{"compound": "SiO2", "space_group": "#72", "system": "gallium replacing silicon (Ga(Si))", "method": "r2SCAN, against HSE06's band edges", "acceptor level above the VBM [eV]": 2.54, "ionisation energy of the defect's deepest level with respect to the closer band edge [eV]": 2.54, "defect-related photoluminescence (PL) peak energy [eV]": 3.65, "classical energy barrier to non-radiative capture at the defect [eV]": 2.31}
{"compound": "B2 RhBe", "method": "r2SCAN", "atomic volume [Å3/atom]": 10.6}
{"compound": "W2CoB2", "space_group": "Immm", "method": "r2SCAN", "shear modulus [GPa]": 228, "Young's modulus E [GPa]": 564}
{"compound": "Ga7AlAs8", "space_group": "#216", "method": "HSE06 with spin-orbit coupling", "calculated bandgap [eV]": 1.35}